DFT results

1. Ba2BiSbO6 (C2/m), (010) surface, 12.0 Å film: DFT-HSE06 calculated E_gap 2.70 eV
2. MoIr₂Al (P4/mmm): DFT-HSE06 calculated E_gap 0.00 eV
3. Ru₃RhAl₄ (P4/mmm): DFT-HSE06 calculated E_gap 0.00 eV
4. ZrTi2Re8Al (P3m1): OFR2 calculated E_gap 0.00 eV
5. MgCd2ZnO4 (C2/m), (010) surface, 6.3 Å film: r2SCAN+rVV10 calculated E_gap 0.53 eV
6. Co₂NiGa₃ (P4/mmm): TM calculated E_gap 0.00 eV
7. Zr₅Rh₄Cu(1 1 0) surface (P4/mmm), film 9.3 angstroms in thickness: HISS calculated E_gap 0.00 eV
8. SrHOBr(0 1 0) surface (C2/m), film 6.4 angstroms in thickness: HISS calculated E_gap 5.87 eV
9. MgYAuAg(1 1 0) surface (F4̄3m), film 9.7 angstroms in thickness: HSE12+SOC calculated E_gap 0.00 eV
10. Mn₄NiAuN₂(112̄0) surface (P6̄m2), film 4.2 angstroms in thickness: DFT-r2SCAN calculated E_gap 0.00 eV
11. ZrNiGe (Pnma), (010) surface, 3.9 Å film: DFT-r2SCAN calculated E_gap 0.00 eV
12. Fe₂As₂TeSe (P1̄): DFT-HSE06 calculated E_gap 1.51 eV
13. Sr₃Lu₂O₅Te (P4/mmm): BEEF-vdW calculated E_gap 2.13 eV
14. hafnium(IV) nitride (R3̄m): HSE03 calculated E_gap 1.79 eV; vs measured: Hf3N4 (cubic Th3P4 type, I-43d): band gap = 1.8 eV (nearly direct; spectroscopy combined with theory, soft X-ray spectroscopy)
15. SrPt₂SnAs(1 0 0) surface (P2₁/m), film 9.1 angstroms in thickness: DFT-HSE06 calculated E_gap 0.00 eV
16. Y₂IrSi(0 1 0) surface (Amm2), film 6.2 angstroms in thickness: HSE12 calculated E_gap 0.00 eV
17. Y₄InSe₃ (I4/mmm): DFT (LDA) calculated E_gap 0.00 eV
18. V₃W₃Mo₂(1 0 0) surface (Immm), film 4.6 angstroms in thickness: DFT-r2SCAN calculated E_gap 0.00 eV
19. Pb₄Sn₄Se₂Te₃S₃ (Pm): vdW-DF3-opt2 (remark: doubtful: the gap is so narrow that the bands may be crossed or inverted) calculated E_gap 0.08 eV
20. W2S2SeTe (Cm), sheet, 2 layers: rev-vdW-DF2 calculated E_gap 0.77 eV
21. HfMoSi₄ (P4/mmm): DFT (LDA) calculated E_gap 0.00 eV
22. NaNbRhIn (F4̄3m): DFT-HSE06 calculated E_gap 1.09 eV
23. In₃Al₂P₃As₂(1 0 0) surface (Imm2), film 6.1 angstroms in thickness: sX-LDA calculated E_gap 0.64 eV
24. Ir₃Rh₂ (I4/mmm): DFT-HSE06 calculated E_gap 0.00 eV